Computed values

1. CdPbSe2 (P-4m2): DFT-PBEsol formation energy from the elements -0.38 eV atom⁻¹
2. Pt2Si (I4/mmm), (001)-plane biaxial strain: +3%: DFT-PBEsol cell parameter a 4.046 Å, cell parameter along the c axis 5.589 Å, density ρ 15.18 g cm⁻³, average nearest-neighbor distance ⟨d_NN⟩ 2.459 Å, distance from platinum to the closest atom in its first coordination shell 2.459 Å, maximum distance from Pt to its first-shell neighbors 2.861 Å [measured: unstrained Pt2Si (I4/mmm): density = 16.268 g/cm³ (X-ray); unstrained Pt2Si (tetragonal, I4/mmm): a = 3.93, c = 5.91 Å]
3. HfZr2TiN4 (I-4m2): DFT-PBE volume per atom 11.6 A^3/atom
4. rock-salt ZnO, P = 6 GPa: PET-OMAD-S (machine-learned potential) longitudinal acoustic velocity (polycrystalline average) 6.767 km/s, aggregate shear-wave velocity V_S 3.354 km/s, Debye temperature derived from elastic moduli 530.6 K [measured: ZnO (hexagonal, point group 6mm, P63mc) at ambient pressure: longitudinal speed of sound = 6400 m/s, or 6.4 km/s (single crystal, extensional mode); ZnO (wurtzite, P63mc) at ambient pressure: Debye temperature = 416 K (calorimetric, low-temperature limit); ZnO (zincite, P63mc) at ambient pressure: transverse speed of sound = 2.95 km/s]
5. LaIrSi3 (I4mm), (001)-plane biaxial strain: -1%: DFT-PBEsol ρλ along the c-axis 19.36 10⁻¹⁶ Ω m², elastic strain energy 2.600 meV per atom, average in-plane stress (σ_xx + σ_yy)/2 (tensile > 0) -2.384 GPa
6. rock-salt KCl (Fm-3m): DFT-PBE direction-averaged hole mass m_h (harmonic mean) 1.789 mₑ
7. ordered In0.25Al0.75As (P-43m): DFT-PBEsol lowest ω_opt(Γ) (< 0 if imaginary) 66.28 cm⁻¹, Tr(κ_L)/3 at 300 K 23.99 W/(m·K), mean phonon thermal conductivity κ_ph at 300 K, excluding phonon-isotope scattering 24.04 W/(m·K)
8. CuIr (P-3m1): DFT-PBEsol second-order elastic constant C13 146.8 GPa, second-order elastic constant C33 395.9 GPa, second-order elastic constant C44 74.11 GPa, intraband plasma frequency ω_p (isotropic average) 6.358 eV, free-carrier plasma energy in the ab plane 6.432 eV, unscreened plasma frequency along c 6.207 eV